When Ca3NbAs3O in Pnma, #62 is calculated with DFT-r2SCAN, the electron effective mass along the b axis is 0.73 mₑ, the effective mass of electrons along the crystallographic a axis is 1.0 mₑ and the electron mass parallel to the c-axis is 1.4 mₑ.
We ran DFT-r2SCAN on CaPt3P in I4mm, #107 and found that its Im ε_inter at ħω = 3 eV is 15 and its Im ε_inter at ħω = 5 eV is 5.8.